DFT results

crystal & space group & system & functional & remark & electron band mass [m₀] & expt. \\
\hline
alpha-magnesium sesquicarbide & - & - & PBEsol+D3 & - & 0.44 & - \\
Al2NP & Pmn21 & - & r2SCAN & doubtful & 0.29 & - \\
xenon & P6$_{3}$/mmc & at 3 gigapascals & HSEsol & - & 0.31 & - \\
C$_{5}$H$_{12}$N$_{2}$S & P2$_{1}$/c & at 2 gigapascals & rVV10 & doubtful: the cell isn't fully relaxed & 3.63 & - \\
GeBi$_{2}$Te$_{4}$ & R$\bar{3}$m & - & vdW-DF-C09 & - & 0.10 & - \\
PbCdKCs & Ama2 & - & PBEsol & doubtful: the gap is so narrow that the bands may be inverted & 0.50 & - \\
C10H7Sb3 & P-1 & - & r2SCAN+D3(BJ) & doubtful & 0.66 & - \\
calcium tellurite & P2$_{1}$/c & in the SrTeO$_{3}$ lattice & r2SCAN & - & 1.69 & - \\
HgCd$_{2}$Mg$_{3}$Se$_{6}$ & P3m1 & - & GLLB-SC & - & 0.14 & - \\
pyrite-type GeN2 & Pa-3 & -1% biaxial strain in the (001) plane & r2SCAN & - & 0.52 & - \\
C$_{6}$Br$_{6}$ & P2$_{1}$/c & (100) in-plane biaxial strain of -0.75% & N12 & - & 0.66 & - \\
M-Nb2O5 & I4/mmm & +1% uniaxial strain along [110] & r2SCAN & - & 0.55 & Nb2O5 (α): electron mass 4 m_e (oxygen-deficient, n-type, Seebeck effect) \\
ZrO2 & P3121 & on the lattice of TiO2 & WC & - & 1.35 & - \\
GaBN$_{2}$ & P$\bar{6}$m2 & - & rev-vdW-DF2 & - & 0.58 & - \\
C$_{2}$N$_{2}$S$_{2}$Se & Pnma & at 1 gigapascals & r2SCAN+D3(BJ) & - & 0.73 & - \\
NbTaK$_{2}$O$_{6}$ & Cm & - & r2SCAN & - & 0.62 & - \\
AlGaTe$_{2}$ & I4/mcm & - & LMBJ & - & 0.53 & - \\
Zn2Ge2AsP2Sb & P1 & - & PBEsol & - & 0.05 & - \\
Ca2SiS4 & P21/m & - & PBEsol & - & 0.59 & - \\
NiPt$_{2}$Zr$_{3}$Si$_{3}$ & P3m1 & - & r2SCAN & - & 1.18 & - \\
Rb3K2AgSb2 & R-3m & - & r2SCAN & - & 0.20 & - \\
SrNaSbCl$_{6}$ & P312 & in the NaCaSbCl$_{6}$ lattice & BLYP & doubtful & 1.74 & - \\
Sn$_{4}$GeTe$_{5}$ & I4 & - & PBEsol & doubtful: the gap is so narrow that the bands may be inverted & 0.11 & - \\
InScS$_{2}$ & P6$_{3}$/mmc & (10$\bar{1}$0) in-plane biaxial strain of -1% & r2SCAN+rVV10+SOC & - & 0.40 & - \\
cotunnite (lead chloride) & Pnma & applied [010]–[100] shear of +1.5% & HSE06 & - & 0.91 & - \\
As2SO2 & C2 & +1.5% biaxial strain in the (001) plane & HSE06+D3 & - & 0.85 & - \\
As$_{3}$SeS$_{2}$Cl$_{3}$ & P1 & P1-ordered, unlike-pair fraction 53% & LDA & - & 0.43 & - \\
Ga$_{5}$InTe$_{3}$Se$_{3}$ & Cm & ε$_{biax}$ = +1% in the (001) plane, all other strains zero & vdW-DF-cx & - & 0.26 & - \\
silicon carbide & P3m1 & +2% strain along [1$\bar{1}$00], no Poisson relaxation & PBEsol & - & 0.35 & unstrained SiC (phase not stated): electron mass 0.6 m_e \\
HZO & P$\bar{4}$m2 & ε$_{biax}$ = +2.4% in the (001) plane, all other strains zero & rev-vdW-DF2 & - & 0.85 & - \\
carbon dioxide & Pnma & at 1 gigapascals & HSE06+D3 & - & 0.74 & - \\
C4H8N10O8 & P-1 & at 3 GPa & LDA & doubtful & 4.07 & - \\